Computed values

1. α-cristobalite SiO2(101) surface with 4.9 single silanol groups per nm², band of the S-H stretch of SH bonded to Hf (one mode per cell) at the reacting site after the step O-HfBr3* + H2S → O-HfBr2(SH)* + HBr (earlier: HfBr4 binds at O-H and loses Br as HBr), 1.6 nm² cell: DFT (PBEsol) (remark: not checked against measurements; the product may have lower forms) absolute IR intensity A per cell (E-field perpendicular to the surface) 0.0 km/mol
2. adsorbate-free Mo(110), band of the wag of CH2 bonded to C and three Mo (one mode per cell) at the reacting site after the step ZnEt2 → ZnEt* + Et*, 1.1 nm² cell: r²SCAN+rVV10 (remark: not checked against measurements; the product may have lower forms) absolute IR intensity A per cell (E-field perpendicular to the surface) 1.5 km/mol
3. Si(100)-(2×1):H with one H bonded to each Si of every dimer, band of the antisymmetric C-H stretch of CH3 bonded to N (the lower in wavenumber of 2 such; 2 modes per cell) at the reacting site after the step Si-H* + Mo(NtBu)2(NMe2)2 → Si-Mo(NtBu)2(NMe2)* + HNMe2, 1.2 nm² cell: DFT (PBEsol) (remark: not checked against measurements; the product may have lower forms; rough, from few k-points) in-plane infrared intensity I_x + I_y per cell 28 km/mol
4. OH-terminated amorphous InGaZnO4 (6.9 OH nm⁻²), band of the bend of OH bonded to Ga (one mode per cell) at the reacting site before the step O-SnMe3* + H2O → O-SnMe2(OH)* + CH4 (earlier: SnMe4 binds at O-H and loses Me as CH4), 1.2 nm² cell: DFT (PBEsol) (remark: not checked against measurements; one small patch, and a learned potential made the glass) absolute IR intensity A per cell (E-field perpendicular to the surface) 14 km/mol
5. β-Si3N4(0001) with 6.0 NH2 and 6.0 NH per nm², band of the wag of NH2 bonded to Si (one mode per cell) at the reacting site before the step N-Hf(NH2)(NMe2)2* + NH3 → N-Hf(NH2)2(NMe2)* + HNMe2 (earlier: Hf(NMe2)4 binds at N-H and loses NMe2 as HNMe2, then NH3 replaces the grafted group's NMe2 with NH2, releasing HNMe2), 1.5 nm² cell: DFT (PBEsol) (remark: not checked against measurements; less sure, as it couples to atoms that were held) absolute IR intensity A per cell (E-field perpendicular to the surface) 12 km/mol
6. hydroxylated α-Al2O3(0001) (15.3 bridging OH/nm²), band of the O-H stretch of hydrogen-bonded OH bonded to two Al (the lower in wavenumber of 2 such; one mode per cell) at the reacting site after the step O-H* + SiPh(OMe)3 → O-SiPh(OMe)2* + MeOH, 1.4 nm² cell: DFT (PBEsol) (remark: not checked against measurements; the product may have lower forms) absolute IR intensity A per cell (E-field perpendicular to the surface) 220 km/mol
7. amorphous HfO2 with 6.7 OH per nm², band of the antisymmetric Hf-O stretch of O bonded to two Hf (mixed with the antisymmetric Hf-O stretch of OH bonded to two Hf; one mode per cell) at the reacting site after the step O-H* + O-HfCl3* → (O)2HfCl2* + HCl (earlier: HfCl4 binds at O-H and loses Cl as HCl), 1.2 nm² cell: r²SCAN+rVV10 (remark: not checked against measurements; one small patch, and a learned potential made the glass; the product may have lower forms) absolute IR intensity A per cell (E-field perpendicular to the surface) 23 km/mol
8. zincblende ZnS(110) surface with one H2S adsorbed per surface Zn atom and 1/3 of the molecules dissociated to SH + H, band of the bend of SH bonded to Hf and Zn (the 2nd highest in wavenumber of 4 such; one mode per cell) at the reacting site after the step S-H* + HfCl4 → S-HfCl3* + HCl, 1.2 nm² cell: r²SCAN+rVV10 (remark: not checked against measurements; the product may have lower forms) absolute IR intensity A per cell (E-field perpendicular to the surface) 1.9 km/mol
9. adsorbate-free Ru(0001), band of the bend of CH bonded to two C and two Ru (mixed with the bend of CH bonded to two C and Ru; the higher in wavenumber of 2 such; one mode per cell) at the reacting site before the step C5H5* → C5H4* + H* (earlier: Cp is adsorbed alone), 1.0 nm² cell: DFT (PBEsol) (remark: not checked against measurements) absolute IR intensity A per cell (E-field perpendicular to the surface) 0.3 km/mol
10. Ge(100)-(2×1) with 0.5 ML OH and 0.5 ML H (one of each on every dimer, OH all on one side of the row), band of the C-C stretch of CH3 bonded to C (mixed with the rock of CH3 bonded to C; the 3rd highest in wavenumber of 3 such; one mode per cell) at the reacting site after the step O-H* + Hf(NEtMe)4 → O-Hf(NEtMe)3* + HNEtMe, 1.3 nm² cell: r²SCAN+rVV10 (remark: not checked against measurements; the product may have lower forms) absolute IR intensity A per cell (E-field perpendicular to the surface) 15 km/mol
11. GaN(10-10) with 1 ML NH2 atop surface Ga and 1 ML H atop surface N (one per site), band of the Hf-Cl stretch of Cl bonded to Hf (one mode per cell) at the reacting site after the step N-H* + HfCl4 → N-HfCl3* + HCl, 1.0 nm² cell: rev-vdW-DF2 (remark: not checked against measurements; the product may have lower forms) absolute IR intensity A per cell (E-field perpendicular to the surface) 32 km/mol
12. adsorbate-free Ir(111), band of the bend of CH bonded to two C and Ir (mixed with the C-C stretch of CH bonded to two C and Ir; bend of CH bonded to two C and Ru; the 3rd highest in wavenumber of 5 such; 2 modes per cell) at the reacting site after the step RuCp2 → Ru(C5H5)* + C5H5*, 1.0 nm² cell: rev-vdW-DF2 (remark: not checked against measurements; the product may have lower forms) absolute IR intensity A per cell (E-field perpendicular to the surface) 0.1 km/mol